{"compound": "ZnMnF6", "space_group": "P312", "method": "WC", "formation enthalpy [eV per atom]": -2.27}
{"compound": "CsVF₆", "space_group": "F4̄3m", "method": "DFT-LDA", "formation enthalpy [eV per atom]": -3.24}
{"compound": "C₂Cl₆Br₅SeTa", "space_group": "Cmc2₁", "method": "DFT-LDA", "remark": "doubtful: it includes the strain energy of another functional's geometry", "formation enthalpy [eV per atom]": -0.56}
{"compound": "YRu₂Zn₃", "space_group": "P6/mmm", "method": "DFT (PBEsol)", "formation enthalpy [eV per atom]": -0.19}
{"compound": "Co₂PtNi₄", "space_group": "Imm2", "method": "SevenNet-l3i5 (machine-learned potential)", "formation enthalpy [eV per atom]": 0.00}
{"compound": "C₁₀H₈BI₂N₂", "space_group": "P1̄", "method": "BEEF-vdW", "formation enthalpy [eV per atom]": -0.12}
{"compound": "Cr₃PtN", "space_group": "P4̄m2", "method": "DFT (PBEsol)", "formation enthalpy [eV per atom]": -0.44}
{"compound": "Ti2Ag3", "space_group": "Cmcm", "method": "SCAN+rVV10", "remark": "doubtful: it includes the strain energy of another functional's geometry", "formation enthalpy [eV per atom]": -0.04}
{"compound": "Nb₂WCo₄Pt", "space_group": "Pmmm", "method": "r2SCAN meta-GGA", "formation enthalpy [eV per atom]": -0.03}
{"compound": "Sc₂BiSbTe₆", "space_group": "Cm", "method": "r²SCAN+rVV10+SOC", "remark": "doubtful: it includes the strain energy of another functional's geometry", "formation enthalpy [eV per atom]": -0.78}
{"compound": "TiV3Si2C6", "space_group": "P3m1", "method": "MACE-MPA-0 (machine-learned potential)", "formation enthalpy [eV per atom]": -0.03}
{"compound": "ordered ZnSe₀.₁₂₅Te₀.₈₇₅", "space_group": "Pmm2", "method": "HSE06 hybrid DFT", "formation enthalpy [eV per atom]": -0.64}